First-principles data

With rVV10, we obtain for MoSe3 (Cmcm) a D(E) averaged from about 0.4 eV below to about 0.4 eV above EF of 0.613 states/eV per atom, a shear modulus (VRH average) of 20.59 GPa, a Young's modulus (Voigt–Reuss–Hill average) of 51.75 GPa and a Poisson's ratio (Hill) of 0.257.
Calculations on SnMn2MgO6 (R3) with DFT-HSE06 (remark: doubtful) yield a computed largest eigenvalue gap in the neighborhood of the Fermi level of 1.252 eV.
With DFT (LDA), we obtain for the VTi3C3(001) surface (Cmcm) (t_film = 4.3 Å) (remark: doubtful: it includes the strain energy of another functional's geometry) a γ_surf of 2.20 J/m^2.
Calculations on a lead-on-antimony substitution in Pd5TiSb (P4/mmm) (site fraction 1/4) with DFT (LDA) yield a D(E) averaged from about 0.4 eV below to about 0.4 eV above EF of 0.618 states/eV per atom.
With DFT-PBEsol, we obtain for the PtU(11-20) surface (R-3m) (t_film = 5.7 Å) a γ_surf of 1.81 J/m^2.
Calculations on the (001) surface of clinopyroxene CaZnGe2O6 (C2/c) (7.9 Å film) with DFT (LDA) yield an ionization potential of 6.78 eV.
Calculations on a chromium-on-silicon substitution in reidite (ZrSiO4) (site fraction 1/8) with DFT-r2SCAN yield a net spin magnetization integrated over the cell of 2 Bohr magnetons and a maximum local spin moment of 1.604 Bohr magnetons.
Calculations on Se substituting for O (4-fold site) in orthorhombic LaTiO3 (Pnma) (1 in 24) with GAM (remark: doubtful: it includes the strain energy of another functional's geometry) yield an energy of substitution of 5.32 eV.